Calculated properties

Sn2Ge3Se2TeS2 in Cm | r2SCAN (remark: doubtful: the cell and its end members may not have kept one structure) | energy of mixing from Sn2Ge3Se2Te3 and Sn2Ge3Se2S3 in the Cm structure 2.751 meV/atom